Calculated properties

Pd3ThSe4 (Pm-3n, no. 223) | r2SCAN meta-GGA | magnetic moment: 0.00 μ_B/atom
germanium arsenide (R3m, no. 160) | r²SCAN+rVV10 | B_0: 36 GPa
Zr3Mo3SiC5 (R3m) | linear response in r²SCAN | electron-phonon mass enhancement parameter λ: 1.19
Hg2As3P (P212121), (103) surface | r2SCAN meta-GGA | surface energy: 0.36 J m-2
TeSe2 (P2/c), temperature: 300, bands: hse06, carriers: holes, doping: 19 | r²SCAN's bands fitted to HSE06's (with spin-orbit coupling) | HSE06+SOC band gap of the bands used: 1.36 eV
CsHg2Cl5 (P2_1/m, no. 11) | HSE06 hybrid DFT | calculated smallest valence-to-conduction band separation at the same k-point: 3.87 eV | calculated band gap in the presence of spin-orbit coupling: 3.65 eV
Ti2WC3 (P-3m1, no. 164) | r2SCAN meta-GGA | formation energy: -0.67 eV per atom
vanadyl molybdate (P4/n, no. 85) | r²SCAN+rVV10 | crystallographic density D_x: 4.22 g/cm3 | E_compound − E_competing phases: 6 meV atom⁻¹ | atomization energy per atom: 5.92 eV per atom
ordered W0.75Mo0.25Te0.5Se1.5 (R3m, no. 160), temperature: 600, bands: hse06, carriers: electrons, doping: 19 | perturbation theory (r²SCAN) | clamped-ion permittivity ε_∞ used for AMSET transport calculations: 12.7
SiB (P6_3/mmc, no. 194) | r2SCAN meta-GGA | TDDFT absorption depth at 30.4 nm: 97.6 nm | TDDFT absorption depth at 58.4 nm: 21.9 nm | TD-DFT reflectivity R at λ = 30.4 nm: 0.62 % | TD-DFT reflectivity R at λ = 58.4 nm: 30.9 %
NiCuBe2 (Fm-3m, no. 225), spin-orbit: if heavy | r2SCAN meta-GGA | r2SCAN electron-phonon resistivity at room temperature in the lowest-resistivity direction, including any SOC correction: 5.33 micro-ohm cm | resistivity anisotropy ρ_max/ρ_min (r2SCAN, with any spin-orbit correction): 1.00 | Ziman resistivity ρ_e-ph at T = 77 K (r²SCAN plus SOC correction, if any): 0.60 micro-ohm cm | d ln ρ_e-ph/dT at room temperature (r2SCAN, SOC-corrected where applicable): 0.412 % per K | τ_Drude (300 K, r2SCAN, SOC-corrected where applicable): 12.5 fs | plasma frequency (r2SCAN, with any SOC correction): 8.56 eV
TiVO3 (R-3, no. 148) | r²SCANh | calculated smallest valence-to-conduction band separation at the same k-point: 1.69 eV | crystallographic density D_x: 4.72 g/cm3 | E_compound − E_competing phases: -37 meV atom⁻¹